formula, system, functional, remark, result
Ru at an Ta site in a-Ta4N, mean over sites, r2SCAN, not checked against measurements; a learned potential made the glass; some hops differ from the host atom's; sites were chosen for an easy hop of the host's atom, binding energy to a neighbouring Ta vacancy (positive if they attract) -0.25 eV; activation energy of the vacancy hop relative to Ta's own (barrier difference less binding) 0.83 eV
Cu on Ta's site in amorphous Ta39Al14N47, mean over sites, r2SCAN, not checked against measurements; a learned potential made the glass; some hops differ from the host atom's; sites were chosen for an easy hop of the host's atom, binding energy to a neighbouring Ta vacancy (positive if they attract) -0.71 eV; activation energy of the vacancy hop relative to Ta's own (barrier difference less binding) -0.43 eV
Au on Ta's site in amorphous Ta4N5, mean over sites, PBEsol on r2SCAN geometries, not checked against measurements; a learned potential made the glass; some hops differ from the host atom's; only 2 sites gave a value; sites were chosen for an easy hop of the host's atom, binding energy to a neighbouring Ta vacancy (positive if they attract) -0.89 eV
Ag at an Ta site in a-Cu50Ta50, mean over sites, RPBE on r2SCAN geometries, not checked against measurements; a learned potential made the glass; only 2 sites gave a value; sites were chosen for an easy hop of the host's atom, binding energy to a neighbouring Ta vacancy (positive if they attract) 0.20 eV; barrier to hop into a neighbouring Ta vacancy 0.27 eV
Rh on Ta's site in amorphous Ta39Al14N47, mean over sites, r2SCAN, not checked against measurements; a learned potential made the glass; some hops don't start from their lowest state; only 2 sites gave a value; sites were chosen for an easy hop of the host's atom, binding energy to a neighbouring Ta vacancy (positive if they attract) -1.06 eV; activation energy of the vacancy hop relative to Ta's own (barrier difference less binding) 0.87 eV
Si at an Ta site in a-Ru37Ta37N26, mean over sites, r2SCAN, not checked against measurements; a learned potential made the glass; some hops differ from the host atom's; only 2 sites gave a value; sites were chosen for an easy hop of the host's atom, binding energy to a neighbouring Ta vacancy (positive if they attract) 0.41 eV; activation energy of the vacancy hop relative to Ta's own (barrier difference less binding) -1.15 eV
Ru on Ta's site in amorphous TaC, mean over sites, PBEsol on r2SCAN geometries, not checked against measurements; a learned potential made the glass; some hops don't start from their lowest state; sites were chosen for an easy hop of the host's atom, binding energy to a neighbouring Ta vacancy (positive if they attract) -0.30 eV; barrier to hop into a neighbouring Ta vacancy 0.84 eV; activation energy of the vacancy hop relative to Ta's own (barrier difference less binding) -0.32 eV
Si on Ta's site in amorphous Ta4N, mean over sites, r2SCAN, not checked against measurements; a learned potential made the glass; sites were chosen for an easy hop of the host's atom, binding energy to a neighbouring Ta vacancy (positive if they attract) -0.05 eV; barrier to hop into a neighbouring Ta vacancy 0.87 eV; activation energy of the vacancy hop relative to Ta's own (barrier difference less binding) 0.25 eV
Pt on Ta's site in amorphous TaN, mean over sites, RPBE on r2SCAN geometries, not checked against measurements; a learned potential made the glass; some hops differ from the host atom's; some hops don't start from their lowest state; sites were chosen for an easy hop of the host's atom, binding energy to a neighbouring Ta vacancy (positive if they attract) 0.36 eV; activation energy of the vacancy hop relative to Ta's own (barrier difference less binding) -1.18 eV
Nb on Ta's site in amorphous Ta4N5, mean over sites, PBEsol on r2SCAN geometries, not checked against measurements; a learned potential made the glass; sites were chosen for an easy hop of the host's atom, binding energy to a neighbouring Ta vacancy (positive if they attract) -0.12 eV; barrier to hop into a neighbouring Ta vacancy 0.90 eV; activation energy of the vacancy hop relative to Ta's own (barrier difference less binding) 0.07 eV
Sn at an Ta site in a-Ta50C25N25, mean over sites, r2SCAN, not checked against measurements; a learned potential made the glass; only 1 site gave a value; sites were chosen for an easy hop of the host's atom, binding energy to a neighbouring Ta vacancy (positive if they attract) 0.15 eV; barrier to hop into a neighbouring Ta vacancy 0.10 eV; activation energy of the vacancy hop relative to Ta's own (barrier difference less binding) -1.04 eV
Zr at an Ta site in a-TaN, mean over sites, r2SCAN, not checked against measurements; a learned potential made the glass; sites were chosen for an easy hop of the host's atom, binding energy to a neighbouring Ta vacancy (positive if they attract) 0.21 eV; activation energy of the vacancy hop relative to Ta's own (barrier difference less binding) -0.64 eV
Hf at an Ta site in a-Ta4N5, mean over sites, RPBE on r2SCAN geometries, not checked against measurements; a learned potential made the glass; sites were chosen for an easy hop of the host's atom, binding energy to a neighbouring Ta vacancy (positive if they attract) 0.15 eV; barrier to hop into a neighbouring Ta vacancy 0.72 eV; activation energy of the vacancy hop relative to Ta's own (barrier difference less binding) -0.37 eV
Au at an Ta site in a-Ta50Si20N30, mean over sites, RPBE on r2SCAN geometries, not checked against measurements; a learned potential made the glass; some hops differ from the host atom's; only 2 sites gave a value; sites were chosen for an easy hop of the host's atom, binding energy to a neighbouring Ta vacancy (positive if they attract) 0.66 eV
Al at an Ta site in a-Cu50Ta50, mean over sites, RPBE on r2SCAN geometries, not checked against measurements; a learned potential made the glass; only 2 sites gave a value; sites were chosen for an easy hop of the host's atom, binding energy to a neighbouring Ta vacancy (positive if they attract) 0.02 eV; barrier to hop into a neighbouring Ta vacancy 0.27 eV
Ir at an Ta site in a-Ta40W35Si25, mean over sites, PBEsol on r2SCAN geometries, not checked against measurements; a learned potential made the glass; only 2 sites gave a value; sites were chosen for an easy hop of the host's atom, binding energy to a neighbouring Ta vacancy (positive if they attract) -0.06 eV; barrier to hop into a neighbouring Ta vacancy 0.99 eV; activation energy of the vacancy hop relative to Ta's own (barrier difference less binding) 0.18 eV